crystal & space group & theory & remark & result \\
\hline
Mg$_{2}$Zn$_{3}$Se$_{3}$Te$_{2}$ & #160 & vdW-DF3-opt2 & - & hole effective mass m$_{h}$* harmonically averaged over directions 0.298 m_e \\
chalcopyrite BeGeN$_{2}$ & - & GGA-PBEsol & - & hole effective mass m$_{h}$* harmonically averaged over directions 0.512 m_e; Hill-averaged shear modulus G$_{H}$ 142.9 GPa; E$_{VRH}$ 347.9 GPa; single-crystal elastic constant C11 318.8 GPa; single-crystal elastic constant C12 145.0 GPa \\
MgHgS$_{2}$ & #166 & AK13 & doubtful & hole effective mass m$_{h}$* harmonically averaged over directions 1.133 m_e \\
InAl$_{4}$GaN$_{6}$ & #8 & r²SCAN & - & hole effective mass m$_{h}$* harmonically averaged over directions 0.686 m_e; highest Gamma-point phonon wavenumber of the calculated cell 767.1 cm^-1; ΔH$_{mix}$ relative to InGa$_{5}$N$_{6}$ (P31m) and InAl$_{5}$N$_{6}$ (P31m) -4.711 meV atom⁻¹ \\
AgBS$_{2}$ & #4 & AK13 & doubtful & hole effective mass m$_{h}$* harmonically averaged over directions 1.663 m_e \\
YAlF$_{6}$ & #225 & GGA-PBEsol & doubtful & hole effective mass m$_{h}$* harmonically averaged over directions 3.778 m_e \\
Sr$_{3}$AsP & #59 & GGA-PBEsol & - & hole effective mass m$_{h}$* harmonically averaged over directions 0.421 m_e \\
NaPS$_{2}$ & #160 & r²SCAN & - & hole effective mass m$_{h}$* harmonically averaged over directions 0.681 m_e \\
BaAgSbSe$_{3}$ & #11 & LDA & doubtful & hole effective mass m$_{h}$* harmonically averaged over directions 0.837 m_e \\
CsMg4P3 & P4/mmm & GGA-PBEsol & - & hole effective mass m$_{h}$* harmonically averaged over directions 1.246 m_e; Hill-averaged shear modulus G$_{H}$ 20.95 GPa; E$_{VRH}$ 51.42 GPa; single-crystal elastic constant C11 88.80 GPa; single-crystal elastic constant C12 15.92 GPa \\
GeSi$_{11}$ & #115 & TPSS & - & hole effective mass m$_{h}$* harmonically averaged over directions 0.222 m_e \\
CsRbAuP & P21/m & GGA-PBEsol & - & hole effective mass m$_{h}$* harmonically averaged over directions 0.939 m_e; Hill-averaged shear modulus G$_{H}$ 7.80 GPa; E$_{VRH}$ 20.74 GPa; Poisson's ratio (Voigt–Reuss–Hill average) 0.330; speed of sound (longitudinal, polycrystalline) 2.296 km s⁻¹; aggregate shear-wave velocity V$_{S}$ 1.157 km s⁻¹ \\